Computed values

HSE06 run on disilicon dinitride oxide [Cmc2₁, no. 36], vacancy on the N sublattice, charge 0, spin 1/2, about C1 symmetry, nucleus: O with 2 Si at 1.63 to 1.64 Å, 3.88 Å from the atom with the most spin (remark: a lower, rearranged state exists; the state is in doubt) finished: p-projected spin magnetization within the atom's PAW sphere = 0.009 electrons
r²SCAN+rVV10 run on layered hexagonal AlN doped with 4.17 cat% Lu, held flat, stress-free, one quasi-random Al46Lu2N48 cell finished: mean Bader charge on Al atoms = 2.52 e, mean Bader charge on Lu atoms = 1.92 e, mean Bader charge on N atoms = -2.50 e
r²SCAN-D4//ωB97X-D3(BJ) run on gas-phase dissociation RuCpCl → RuCp + Cl (remark: not checked against measurements) finished: BDE(0 K) = 5.09 eV
DD-PBE0 + transition-state theory with r²SCAN prefactors run on O-vacancy defect in an a-In-Zn-O film composition of In:Zn = 5:1 (atomic), 174-atom sample no. 3 (remark: a learned potential made the glass; not checked against measurements; corrected for the glass's own relaxation) finished: log D (base 10, D in cm²/s) for the +2 charge state at 100 °C = -19.0, log D (base 10, D in cm²/s) for the +2 charge state at 200 °C = -15.0, log D (base 10, D in cm²/s) for the +2 charge state at 300 °C = -12.5, log D (base 10, D in cm²/s) for the +2 charge state at 400 °C = -10.7